cubic AlRu (#221), K substituting for Ru, chemical-potential range limited by precipitation of the pure elements or by vacancies forming spontaneously, without other compounds as competing phases by r²SCAN (remark: not checked against measurements; may not be converged with the cell's size) → solution energy of K under Ru-rich conditions, relative to bulk K 5.56 eV, solution energy of K under Al-rich conditions, relative to bulk K 4.13 eV
cubic AlIr (#221), Ti substituting for Ir by PBEsol on r²SCAN geometries (remark: not checked against measurements) → solution energy of Ti relative to bulk Ti and bulk Ir 1.45 eV
tetragonal O2Ru (#136), S at an interstitial site, lowest-energy site, S coordinated by 3 O, host Ru atoms relaxed off their lattice sites, S supplied by H2S releasing H2 by PBEsol on rescaled r²SCAN geometries (remark: not checked against measurements; run without spin, though r2SCAN would give the crystal moments) → solution energy E_sol excluding zero-point energy 3.97 eV, ZPE-corrected solution energy (ZPE from r2SCAN) 3.95 eV
amorphous Al2O3, one triplet O2 molecule, at one cell's lowest site, centred 2.31 Å from the nearest atom of the undisturbed glass, closest contact O to Al 2.39 Å by rev-vdW-DF2 on r²SCAN+rVV10 geometries (remark: not checked against measurements; a learned potential made the glass; the search can miss sites where the gas takes an electron or reacts) → dissolution energy (referenced to the free gas, negative if favorable) 0.60 eV
cubic CTi (#225), chlorine trapped by the carbon vacancy, Cl neighboring 6 Ti and 12 C, vacancy creation included, reference states: Cl2(g) for added Cl, elemental carbon for removed C by r²SCAN+rVV10 on rescaled r²SCAN geometries (remark: not checked against measurements) → solution energy E_sol excluding zero-point energy 0.22 eV, ZPE-corrected solution energy (ZPE from r2SCAN) 0.27 eV
hexagonal AlCTa2 (#194), Ir substituting for Al by optB86b-vdW on r²SCAN geometries (remark: not checked against measurements) → solution energy of Ir relative to bulk Ir and bulk Al 0.31 eV
hexagonal MoP (#187), Rh substituting for Mo by r²SCAN (remark: not checked against measurements) → solution energy of Rh relative to bulk Rh and bulk Mo 1.12 eV
cubic Ni3Si (#221), Mn substituting for Ni, chemical-potential range limited by precipitation of the pure elements or by vacancies forming spontaneously, without other compounds as competing phases by PBEsol on r²SCAN geometries (remark: not checked against measurements) → solution energy of Mn under Ni-rich conditions, relative to bulk Mn 0.57 eV, solution energy of Mn under Si-rich conditions, relative to bulk Mn -0.14 eV